DFT results

Sn₃GeO₈ (Immm, orthorhombic), (001) face, terminated by 2 O, with Sn₃GeO₄ beneath
functional: DFT-r2SCAN
E_surf: 1.26 J/m²

cubic Laves phase ScNi₂, (100) face, terminated by half a layer of Sc, with 2 Ni beneath
functional: DFT-r2SCAN
E_surf: 2.04 J/m²

LaRuSi (P4/nmm, tetragonal), (001) face, La-terminated, with Si beneath
functional: DFT-r2SCAN
E_surf: 0.42 J/m²

α-molybdenum diboride (P6/mmm, hexagonal), (101̄1) face, B-terminated, with Mo beneath
functional: DFT-r2SCAN
E_surf: 0.97 J/m²